First-principles data

scalar-relativistic ωB97M-V gives the Br–Te pair (neutral atoms, isolated) (lowest state found, referenced to the free atoms) (remark: not checked against measurements) an interaction energy at a separation of 0.3 Å of 10715.8 eV, an interaction energy at a separation of 0.35 Å of 7306.5 eV, an interaction energy at a separation of 0.4 Å of 5112.5 eV, an interaction energy at a separation of 0.45 Å of 3606.5 eV, an interaction energy at a separation of 0.5 Å of 2629.4 eV and an interaction energy at a separation of 0.6 Å of 1507.3 eV.

scalar-relativistic LDA gives the V–In pair (neutral atoms, isolated) (lowest state found, referenced to the free atoms) (remark: not checked against measurements) an interaction energy at a separation of 0.25 Å of 11438.8 eV, an interaction energy at a separation of 0.3 Å of 7379.8 eV, an interaction energy at a separation of 0.35 Å of 4965.2 eV, an interaction energy at a separation of 0.4 Å of 3469.9 eV, an interaction energy at a separation of 0.45 Å of 2503.7 eV and an interaction energy at a separation of 0.5 Å of 1857.9 eV.

scalar-relativistic MP2 gives the H–Re pair (neutral atoms, isolated) (lowest state found, referenced to the free atoms) (remark: not checked against measurements; lacks spin-orbit coupling, which matters here) an interaction energy at a separation of 0.45 Å of 177.9 eV, an interaction energy at a separation of 0.5 Å of 130.7 eV, an interaction energy at a separation of 0.6 Å of 72.83 eV, an interaction energy at a separation of 0.7 Å of 41.86 eV, an interaction energy at a separation of 0.8 Å of 24.33 eV and an interaction energy at a separation of 0.9 Å of 13.88 eV.

scalar-relativistic ωB97M-V gives the Mg–Ti pair (neutral atoms, isolated) (lowest state found, referenced to the free atoms) (remark: not checked against measurements) an interaction energy at a separation of 1 Å of 68.70 eV, an interaction energy at a separation of 1.1 Å of 45.42 eV, an interaction energy at a separation of 1.2 Å of 30.36 eV, an interaction energy at a separation of 1.3 Å of 20.80 eV, an interaction energy at a separation of 1.4 Å of 14.74 eV and an interaction energy at a separation of 1.5 Å of 10.61 eV.

scalar-relativistic CCSD(T) gives an isolated Y⁰–Y⁰ atom pair (lowest state found, referenced to the free atoms) (remark: not checked against measurements) an interaction energy at a separation of 0.3 Å of 9504.3 eV, an interaction energy at a separation of 0.5 Å of 2328.5 eV, an interaction energy at a separation of 0.6 Å of 1268.2 eV, an interaction energy at a separation of 0.7 Å of 759.0 eV, an interaction energy at a separation of 0.8 Å of 482.9 eV and an interaction energy at a separation of 0.9 Å of 314.9 eV.

scalar-relativistic ωB97M-V gives the Tc–Au pair (neutral atoms, isolated) (lowest state found, referenced to the free atoms) (remark: not checked against measurements) an interaction energy at a separation of 1.5 Å of 27.05 eV, an interaction energy at a separation of 1.6 Å of 17.43 eV, an interaction energy at a separation of 1.8 Å of 6.340 eV, an interaction energy at a separation of 2 Å of 1.366 eV and an interaction energy at a separation of 2.2 Å of -0.888 eV.

scalar-relativistic MP2 predicts that an isolated pair of neutral Li and Ta atoms (lowest electronic state found, relative to the separate atoms) (remark: not checked against measurements) has an interaction energy at a separation of 0.125 Å of 9206.3 eV, an interaction energy at a separation of 0.15 Å of 6572.5 eV, an interaction energy at a separation of 0.2 Å of 3632.4 eV, an interaction energy at a separation of 0.25 Å of 2196.2 eV, an interaction energy at a separation of 0.3 Å of 1428.2 eV and an interaction energy at a separation of 0.35 Å of 975.4 eV.

scalar-relativistic CCSD(T) gives an isolated pair of neutral Ti and Sb atoms (lowest electronic state found, relative to the separate atoms) (remark: not checked against measurements) an interaction energy at a separation of 0.25 Å of 11429.7 eV, an interaction energy at a separation of 0.3 Å of 7379.8 eV, an interaction energy at a separation of 0.35 Å of 4974.4 eV, an interaction energy at a separation of 0.4 Å of 3490.0 eV, an interaction energy at a separation of 0.5 Å of 1889.4 eV and an interaction energy at a separation of 0.6 Å of 1053.4 eV.

scalar-relativistic Hartree-Fock gives the Na–Zr pair (neutral atoms, isolated) (lowest state found, referenced to the free atoms) (remark: not checked against measurements) an interaction energy at a separation of 1.1 Å of 60.09 eV, an interaction energy at a separation of 1.2 Å of 41.90 eV, an interaction energy at a separation of 1.3 Å of 29.16 eV, an interaction energy at a separation of 1.4 Å of 20.21 eV, an interaction energy at a separation of 1.5 Å of 14.03 eV and an interaction energy at a separation of 1.6 Å of 9.893 eV.

scalar-relativistic Hartree-Fock gives an isolated pair of neutral Ti and Co atoms (lowest electronic state found, relative to the separate atoms) (remark: not checked against measurements) an interaction energy at a separation of 0.2 Å of 11000.0 eV, an interaction energy at a separation of 0.25 Å of 6711.7 eV, an interaction energy at a separation of 0.3 Å of 4294.5 eV, an interaction energy at a separation of 0.35 Å of 2890.4 eV, an interaction energy at a separation of 0.4 Å of 2041.0 eV and an interaction energy at a separation of 0.45 Å of 1489.9 eV.

scalar-relativistic ωB97M-V predicts that the H–W pair (neutral atoms, isolated) (lowest state found, referenced to the free atoms) (remark: not checked against measurements) has an interaction energy at a separation of 0.3 Å of 497.6 eV, an interaction energy at a separation of 0.35 Å of 341.6 eV and an interaction energy at a separation of 0.4 Å of 242.8 eV.

scalar-relativistic LDA gives the Be–Rb pair (neutral atoms, isolated) (lowest state found, referenced to the free atoms) (remark: not checked against measurements) an interaction energy at a separation of 0.1 Å of 10249.4 eV, an interaction energy at a separation of 0.125 Å of 7090.8 eV, an interaction energy at a separation of 0.15 Å of 5124.1 eV, an interaction energy at a separation of 0.2 Å of 2947.7 eV, an interaction energy at a separation of 0.25 Å of 1883.0 eV and an interaction energy at a separation of 0.3 Å of 1298.0 eV.

scalar-relativistic r2SCAN gives the Co–Nb pair (neutral atoms, isolated) (lowest state found, referenced to the free atoms) (remark: not checked against measurements; r2SCAN's free Co atom has a configuration that isn't the lowest in CCSD(T)) an interaction energy at a separation of 0.9 Å of 167.3 eV, an interaction energy at a separation of 1 Å of 97.85 eV, an interaction energy at a separation of 1.1 Å of 57.03 eV, an interaction energy at a separation of 1.2 Å of 32.36 eV, an interaction energy at a separation of 1.3 Å of 17.39 eV and an interaction energy at a separation of 1.4 Å of 8.438 eV.

scalar-relativistic ωB97M-V predicts that the Al–Ta pair (neutral atoms, isolated) (lowest state found, referenced to the free atoms) (remark: not checked against measurements) has an interaction energy at a separation of 0.6 Å of 743.7 eV, an interaction energy at a separation of 0.7 Å of 434.8 eV and an interaction energy at a separation of 0.8 Å of 271.8 eV.

scalar-relativistic LDA gives the Li–Cs pair (neutral atoms, isolated) (lowest state found, referenced to the free atoms) (remark: not checked against measurements) an interaction energy at a separation of 0.1 Å of 10927.7 eV, an interaction energy at a separation of 0.125 Å of 7563.9 eV, an interaction energy at a separation of 0.15 Å of 5536.0 eV, an interaction energy at a separation of 0.2 Å of 3277.3 eV, an interaction energy at a separation of 0.25 Å of 2074.5 eV and an interaction energy at a separation of 0.3 Å of 1377.7 eV.

scalar-relativistic LDA gives an isolated Sb⁰–Sb⁰ atom pair (lowest state found, referenced to the free atoms) (remark: not checked against measurements) an interaction energy at a separation of 0.8 Å of 737.2 eV, an interaction energy at a separation of 0.9 Å of 469.4 eV, an interaction energy at a separation of 1 Å of 296.6 eV, an interaction energy at a separation of 1.1 Å of 188.5 eV, an interaction energy at a separation of 1.2 Å of 121.1 eV and an interaction energy at a separation of 1.3 Å of 78.72 eV.